low quartz (SiO₂), oxygen self-interstitial paired with a hydrogen interstitial defect, net magnetization 1 μB (q = 0), 0 μB (q = -1), metastable geometry for q = 0 by DFT-HSE06 -> transition level above valence band (0/-1) 2.56 eV, transition level below conduction band (0/-1) 5.26 eV
orthorhombic TiSi₂ [#70], freestanding 1.07 nm thick membrane with (001) surface orientation, made, short axis a, long axis c, 5 layers of atoms, ordered F adsorption on the top surface only, areal density 5.1 at./nm², temperature 300 K, transport direction [100] by DFT-r2SCAN (remark: not checked against measurements; for the clean film: magnetic here, unlike the bulk, perhaps spuriously; for the clean film: functionals differ widely on its moments) -> ratio to the clean film's ballistic conductance (along the same crystal direction) 0.895
interstitial Co inside the layer in free-standing monolayer 1T-PtSe2 by DFT-HSE06 (remark: such sites, shapes and spins missed their lab check) -> Bader charge of the Co atom (charge -1) 0.88 e
Cl⁻ production by DEA to gas-phase WCl₂ with WCl as the neutral fragment by PBE0-D3(BJ)//ωB97X-D3(BJ) (remark: not checked against measurements; a ground state's spin is unsure) -> thermochemical threshold energy at 0 K 0.97 eV
the gas-phase reaction OsCp2 + HF → OsCpF + CpH by ωB97M-V//PBE0-D3(BJ) (remark: not checked against measurements; the saddle lies below the separated products; the barrier from the reactants' complex may be much higher) -> activation enthalpy at 298 K (one step, from separated reactants) 200.1 kJ/mol, Gibbs energy of activation at 298 K and 1 bar (one step, from separated reactants) 235 kJ/mol, Gibbs energy of activation at 500 K and 1 bar (one step, from separated reactants) 259 kJ/mol, Gibbs energy of activation at 700 K and 1 bar (one step, from separated reactants) 283 kJ/mol
hexagonal Pd₂Si [#189], Si randomly substituted for Pd, defect-to-lattice-site ratio 5.8:100, corresponding to 9% of the palladium positions by DFT-PBEsol (remark: many defects may have changed form on relaxing; a cell changed shape, which a film might not allow) -> typical distance from Si to the nearest Si 2.74 Å, typical distance from Si to the nearest Pd 2.41 Å, typical distance from Pd to the nearest Pd 2.79 Å
gas-phase reaction SnCl2(NCMe) → SnCl2 + MeCN, NCMe: acetonitrile by a collision-limit estimate on r²SCAN-D4//PBE0-D3(BJ) (remark: not checked against measurements) -> log10 of an upper bound on the high-pressure rate constant in s⁻¹ (200 °C) 10.0, log10 of an upper bound on the high-pressure rate constant in s⁻¹ (300 °C) 11.2, log10 of an upper bound on the high-pressure rate constant in s⁻¹ (400 °C) 12.0
gaseous ScHCp2 by ωB97X-D3(BJ) -> dipole moment 1.98 D